Computed values

1. Pb5S2Se2Te [R3m, #160], uniaxial [0001] strain of +2%, laterally clamped: r2SCAN meta-GGA (remark: doubtful: the cell may not be fully relaxed) calculated VBM–CBM gap 0.69 eV
2. HfSn2GeO8 [Imm2]: BEEF-vdW calculated VBM–CBM gap 1.46 eV